Calculations on Sc3Fe2Si3 (scandium iron silicide) (Cmcm) with r2SCAN, with faces that a learned potential relaxed and DFT didn't yield an E_form of a 5 nm particle from MLFF-relaxed slabs not re-relaxed in DFT of -0.421 eV per atom.
Calculations on LiCa2NiN2 (lithium calcium nickel nitride) (Pmmm) with r2SCAN meta-GGA yield a max. atomic moment of 0.47 Bohr magnetons, a volume magnetization μ0M of 0.00 T and a min(E_non-FM) − EFM of -31 meV per magnetic atom.
With r2SCAN meta-GGA, we obtain for Ca2Mg(PO4)2·2H2O (P-1) a magnetic moment of 0.00 μB per atom.
With r2SCAN meta-GGA, we obtain for V6CoRh (Pm-3) a heat of formation of -0.25 eV per atom.